Simulation summary

| Compound | Space group | System | Method | Remark | Ta site-projected magnetic moment inside the PAW augmentation sphere, defect charge -2 [μ_B] |
|---|---|---|---|---|---|
| stibnite Sb2S3 | Pnma | Ta on Sb's site, on the 4c site with 5 S neighbours at a mean 2.70 Å | r²SCAN+rVV10 | a lower state may be missing; the spin is unsure | 0.97 |